Crystal, Case, Method, Remark, Defect formation energy E^f for a mid-gap Fermi level [eV], "Energetically most favorable charge state, Fermi level halfway between VBM and CBM [e]", Formation energy in the +1 charge state with the Fermi level at the valence band maximum [eV], Formation energy in the 0 charge state with the Fermi level at the valence band maximum [eV]
CuAu-ordered GaAlAs2, "Zr dopant on an Al site (Zr_Al), ordered compound, μ_i set to the pure elements", HSE, a hybrid suits this metal reservoir poorly; not checked against measurements, 0.94, 1, 0.02, 1.23